Computed values

3C-silicon carbide, N$_\text{C}$-Vac$_\text{Si}$ associate, 3C stacking, S = 1 center with charge -1, roughly C_3v-symmetric
functional: DD-PBE0 on HSE06 geometries
total spin population on the C atoms: 1.89 electrons
total spin population on the N atoms: 0.00 electrons
total spin population on the Si atoms: 0.10 electrons

monoclinic hafnium oxide, C$_\text{O}$-Sn$_\text{Hf}$ associate, charge state -1, total spin 1/2, O site with CN = 4 (avg. O–Hf 2.20 Å), point group ≈ C1
functional: r²SCAN on HSE06 geometries
remark: this charge is never the stable one
total spin population on the C atoms: 0.72 electrons
total spin population on the Hf atoms: 0.11 electrons
total spin population on the O atoms: 0.18 electrons
total spin population on the Sn atoms: -0.01 electrons

cubic diamond (carbon), O$_\text{C}$-S$_\text{C}$ associate, spin-1/2 center with charge +1, near-Cs symmetry
functional: r²SCAN on HSE06 geometries
total spin population on the C atoms: 0.90 electrons
total spin population on the O atoms: 0.08 electrons
total spin population on the S atoms: 0.02 electrons

beta-gallium oxide [C2/m, #12], C$_\text{O}$-Fe$_\text{Ga}$ associate, charge +3, spin 2, on the Ga site with 6 O at a mean 2.00 Å and the O site with 3 Ga at a mean 1.87 Å, about Cs symmetry
functional: hybrid DFT (HSE06)
total spin population on the C atoms: 0.00 electrons
total spin population on the Fe atoms: 3.67 electrons
total spin population on the Ga atoms: 0.03 electrons
total spin population on the O atoms: 0.29 electrons

monoclinic zirconia [P2$_{1}$/c, #14], C$_\text{O}$-Y$_\text{Zr}$ associate, charge state +2, total spin 1/2, O site with CN = 3 (avg. O–Zr 2.09 Å), point group ≈ C1
functional: DD-PBE0 on HSE06 geometries
total spin population on the C atoms: 0.51 electrons
total spin population on the O atoms: 0.29 electrons
total spin population on the Y atoms: 0.00 electrons
total spin population on the Zr atoms: 0.20 electrons

HZO (HfZrO$_{4}$) [Pc, #7], C$_\text{O}$-F$_\text{O}$ associate, polar orthorhombic phase, Hf and Zr in alternating (001) planes, charge state 0, S = 1/2, at the O site with 1 Hf and 2 Zr neighbours (mean 2.11 Å) and the O site with 2 Hf and 2 Zr neighbours (mean 2.19 Å), approximate C1 symmetry
functional: DD-PBE0 on HSE06 geometries
remark: this charge is never the stable one
total spin population on the C atoms: 0.67 electrons
total spin population on the F atoms: 0.00 electrons
total spin population on the Hf atoms: 0.05 electrons
total spin population on the O atoms: 0.20 electrons
total spin population on the Zr atoms: 0.08 electrons